Calculated properties

Q: What does harmonic transition-state theory on optB88-vdW//rev-vdW-DF2 give for the reaction RuCl2(CO)3* + Al* → RuCl(CO)3* + AlCl* on Al-terminated RuAl(100) precovered with 14.9 Al per nm² (1.61 nm² cell) (remark: the same calculation in rev-vdW-DF2 missed its lab check on clean surfaces' barriers; the surface itself rearranges; it may split as it lands; the layer is metastable; no saddle was found on the path; may be too fast, as any rise to the separated fragments isn't counted)?
A: The log10 of the forward rate constant in s⁻¹ (200 °C, per site at unit coverages) is 10.4, the log10 of the forward rate constant in s⁻¹ (300 °C, per site at unit coverages) is 10.9 and the log10 of the forward rate constant in s⁻¹ (400 °C, per site at unit coverages) is 11.3.

Q: What does harmonic transition-state theory on rev-vdW-DF2 give for the ligand-loss step in which adsorbed Al(N(CH3)2)(EtCp) sheds its N(CH3)2 ligand, which stays adsorbed, leaving Al(EtCp)*, on the CoAl(110) surface terminated by both Al and Co (remark: this method missed its lab check on barriers; an adsorbate's ring lies on the surface, and has nearly left its metal)?
A: The log10 of the forward rate constant in s⁻¹ (200 °C) is 3.2, the log10 of the forward rate constant in s⁻¹ (300 °C) is 5.0 and the log10 of the forward rate constant in s⁻¹ (400 °C) is 6.2.

Task: estimate the harmonic transition-state theory on optB88-vdW//rev-vdW-DF2 result for the reaction Pt(MeCp)(CH3)2* → Pt(CH3)2* + (MeCp)* on Pt(111) (remark: the same calculation in rev-vdW-DF2 missed its lab check on barriers; an adsorbate's ring lies on the surface, and has nearly left its metal).
Answer: log10 of the forward rate constant in s⁻¹ (200 °C) 11.1, log10 of the forward rate constant in s⁻¹ (300 °C) 11.6 and log10 of the forward rate constant in s⁻¹ (400 °C) 11.9

Task: estimate the harmonic transition-state theory on r2SCAN+rVV10//rev-vdW-DF2 result for the reaction Ni(tmeda)Cl* + AlH3Cl* → NiH(tmeda)Cl* + AlH2Cl* on Al-terminated Ni2Al3(10-11) (tmeda: tetramethylethylenediamine) (remark: the same calculation in rev-vdW-DF2 missed its lab check on barriers; the barrier may be far too high, as the path may not begin at the reactant's lowest pose; only an estimate, as no saddle converged).
Answer: log10 of the forward rate constant in s⁻¹ (200 °C, per site at unit coverages) 6.1, log10 of the forward rate constant in s⁻¹ (300 °C, per site at unit coverages) 7.3, log10 of the forward rate constant in s⁻¹ (400 °C, per site at unit coverages) 8.2 and log10 of the backward rate constant in s⁻¹ (300 °C, per site at unit coverages) 7.7

Q: What does harmonic transition-state theory on optB88-vdW//rev-vdW-DF2 give for SiH(CH3)3* → Si(CH3)3* + H* on Ru(0001) with 3.1 Me-amd per nm² (1.59 nm² cell, Me-amd: N,N'-dimethylacetamidinate) (remark: the same calculation in rev-vdW-DF2 missed its lab check on clean surfaces' barriers; the barrier may be too high, as the path starts above the reactants' lowest state; may be too fast, as any rise to the separated fragments isn't counted)?
A: The log10 of the forward rate constant in s⁻¹ (200 °C) is -3.2, the log10 of the forward rate constant in s⁻¹ (300 °C) is -0.9, the log10 of the forward rate constant in s⁻¹ (400 °C) is 0.6 and the log10 of the reaction probability per collision from the gas (300 °C, if the layer doesn't block it) is -12.2.

Task: estimate the harmonic transition-state theory on rev-vdW-DF2 result for the reaction Al(CH3)3* → Al(CH3)2* + CH3* on Al-terminated Al3Ti(110) precovered with 3.6 CH3CH(CH3)O per nm² (1.4 nm² cell) (remark: this method missed its lab check on clean surfaces' barriers; an adsorbed state may be short-lived; the saddle has no imaginary mode on a rigid slab; the layer rearranges into a higher form than its reference, and a lower one may exist).
Answer: log10 of the forward rate constant in s⁻¹ (200 °C) 2.6, log10 of the forward rate constant in s⁻¹ (300 °C) 3.8 and log10 of the forward rate constant in s⁻¹ (400 °C) 4.6

Task: estimate the harmonic transition-state theory on optB88-vdW//rev-vdW-DF2 result for the reaction AlH3(N(CH3)3)* → AlH2(N(CH3)3)* + H* on Mo(110) precovered with 2.9 (CH3)3CN per nm² (lateral cell area: 1.75 nm²) (remark: the same calculation in rev-vdW-DF2 missed its lab check on clean surfaces' barriers; it may split as it lands; may be too fast, as any rise to the separated fragments isn't counted).
Answer: log10 of the forward rate constant in s⁻¹ (200 °C) 11.7, log10 of the forward rate constant in s⁻¹ (300 °C) 12.0 and log10 of the forward rate constant in s⁻¹ (400 °C) 12.2

Task: estimate the harmonic transition-state theory on rev-vdW-DF2 result for the reaction Rh(acac)3* → Rh(CH3C(O)CHC(CH2)O)(acac)2* + H* on Rh(211) precovered with 4.5 Si per nm² (1.78 nm² cell, acac: acetylacetonate) (remark: this method missed its lab check on clean surfaces' barriers; may be too fast, as any rise to the separated fragments isn't counted).
Answer: log10 of the forward rate constant in s⁻¹ (200 °C) 8.5, log10 of the forward rate constant in s⁻¹ (300 °C) 9.3, log10 of the forward rate constant in s⁻¹ (400 °C) 9.8 and log10 of the reaction probability per collision from the gas (300 °C) 0.0